Computed values

Crystal & Space group & Case & Theory & Bulk modulus [GPa] \\
\hline
EuNbO$_{2}$N & Pmc2$_{1}$ & - & r2SCAN & 156 \\
Ca$_{2}$ScSi$_{2}$ & P4/mbm & - & r2SCAN & 61 \\
Ti2VIr3Ga3 & P63/mmc & - & PBE & 186 \\
NaLuCr$_{2}$O$_{8}$ & I$\bar{4}$ & - & r2SCAN & 96 \\
Cu$_{2}$AsO$_{4}$ & I$\bar{4}$2m & - & r2SCAN & 79 \\
CsMoO$_{2}$F$_{3}$ & Imma & - & r2SCAN & 23 \\
Y$_{5}$Ir$_{6}$Ga$_{6}$ & Im$\bar{3}$m & spin-restricted & r2SCAN & 126 \\
Li3PS4 & R3c & - & r2SCAN & 32 \\
ScTiN2 & R-3m & - & PBE & 238 \\
Tl$_{2}$ScS$_{2}$Cl & P2$_{1}$/m & - & r2SCAN & 28 \\
Sr$_{2}$ZnWO$_{6}$ & P2$_{1}$/c & - & r2SCAN & 151 \\
Na$_{2}$GeTeO$_{6}$ & R3 & - & r2SCAN+rVV10 & 99 \\